Au₂SbSn in R3̄m by GGA-PBEsol -> K0 91 GPa
Sc2AlInSe6 in Cm by DFT-LDA -> calculated energy band gap 0.53 eV
CdMgSe₃Zn in P6₃mc by DFT-LDA -> hole effective mass (harmonic mean over directions) 0.299 mₑ
MoO₁₂Y₆ in R3̄ by MACE-MPA-0 (machine-learned potential) -> K0 136 GPa
SiBiTe3, sheet by HSE -> calculated widest DOS gap near the Fermi level EF 1.923 eV, calculated occupied-unoccupied gap 1.923 eV
BaSO4 in Pnma, (001) surface, 7.1 Å film by HSE12 -> EA 0.97 eV
Heusler AlNbRu₂, Cr_Al defect, substitution level 1/8 by GGA-PBEsol -> energy of substitution 2.62 eV
Ni₂PtTi₂ in P4/mbm by DFT-LDA (remark: doubtful: it includes the strain energy of another functional's geometry) -> formation energy -0.67 eV per atom